First-principles data

Formula	System	Functional	Remark	Result
4H-SiC(0001), with one H on each top Si atom	etch step (*C)2SiF2 + HF(g) → (*C)SiF3 + *CH (HF breaking the Si-C back bond; once the site has reacted with 1 HF), 0.98 nm² cell	r2SCAN+rVV10	on the hexagonally stacked one of this polytype's two terraces; other bonds change too; charges from the smooth valence density	Σq_Bader (gas-derived atoms, products adsorbed) -0.83 e
bare wurtzite ZnO(10-10)	reaction H2 → H* + H* (dissociative adsorption), simulation cell of area 1.34 nm²	r2SCAN+rVV10	charges from the smooth valence density	summed Bader charge of the atoms from the gas phase at the TS 0.04 e